{"formula": "RbBrCl₄", "sg": "I4/mcm, tetragonal", "xc": "r2SCAN+rVV10", "net magnetic moment μ [μB per atom]": 0.0}